Calculated properties

With r2SCAN+D3(BJ)-ATM, we obtain for Sn3ScMg2(100) in Cmmm, no. 65 (t_film = 6.7 Å) a work function Φ of 4.04 eV.
With hybrid DFT (HSE06), we obtain for La2Mg(100) in Cmcm, no. 63 (t_film = 3.8 Å) a work function Φ of 2.89 eV.
With rVV10, we obtain for a (100)-oriented film of YLaMg (about 8 Å thick, with zinc in place of the outermost magnesium) a work function Φ of 3.31 eV.
Calculations on SnAu2(001) in I4/mmm, no. 139 (t_film = 12.7 Å) with hybrid DFT (HSE06) yield a work function Φ of 4.51 eV.
Calculations on titanium monosilicide(010) in Cmcm, no. 63 (t_film = 9.3 Å) with HSE12s yield a work function Φ of 3.49 eV.
With BLYP, we obtain for RuVNb4(101) in P4/mmm, no. 123 (t_film = 9.0 Å) a work function Φ of 3.30 eV.
With r2SCAN+rVV10, we obtain for Ga5Co2Sr(100) in Immm, no. 71 (t_film = 4.0 Å) a work function Φ of 3.36 eV.
With DFT-PBEsol, we obtain for the (110) surface of Ca2PtPd in Fm-3m (7.3 Å film) a work function Φ of 3.39 eV.
With MVS, we obtain for the (110) surface of V3Mn in Fm-3m (8.2 Å film) a work function Φ of 4.91 eV.
Calculations on a (110) film of Sr2Ni3 (about 9 Å thick, with La for the outermost Sr) with DFT-PBEsol yield a work function Φ of 3.08 eV.
Calculations on CrMoNbTa(110) in F-43m, no. 216 (t_film = 4.4 Å) with DFT (r2SCAN) yield a work function Φ of 4.49 eV.
Calculations on a (010)-oriented film of lead(IV) oxide (about 15 Å thick, with selenium in place of the outermost oxygen) with BEEF-vdW yield a work function Φ of 5.54 eV.